Task: estimate the rVV10 result for a two-dimensional crystal of SnSb2Te4 in R-3m (2-layer stack).
Answer: ionization potential 4.91 eV